Ag3BiTe4 (#139) by HSE06 -> lowest zone-center optical phonon frequency (negative if imaginary) 26.68 cm^-1
HfRuIrGa (F-43m) by r2SCAN -> density ρ 14.74 g/cm^3, mean nearest-neighbour distance 2.706 Å, a 6.249 Å, Hf-site bond length averaged over the 8 nearest neighbours 2.706 Å
AlNO4 (#4) by PBEsol -> bulk modulus K 49 GPa
SrZnSi2N4 (#82) by r2SCAN -> effective mass of electrons 0.34 m₀
CaAgTeI (#166) by PET-OMat-S+D3(BJ) (machine-learned potential) (remark: without LO-TO splitting) -> highest Γ-point phonon frequency 214 cm^-1
MgTiRhAl (#216) by PET-OMAD-S (machine-learned potential) -> mean atomic volume 15.0 Å³/atom
MgYCu2 (#225) by HSE06 -> heat of formation -0.21 eV atom⁻¹
Li2ZnGeSe4 (#121) by r2SCAN -> lowest zone-center optical phonon frequency (negative if imaginary) 73.27 cm^-1
Y2IrAgC (#123) by MS0 -> calculated Eg 0.00 eV
ordered Ta1.5Nb1.5Pt (#155) by TM -> calculated Eg 0.00 eV
Zr2NbSi2 (P4/mbm) by PBEsol -> heat of formation -0.93 eV atom⁻¹
V3Au2 (#139) by HSE06 -> lowest zone-center optical phonon frequency (negative if imaginary) 64.87 cm^-1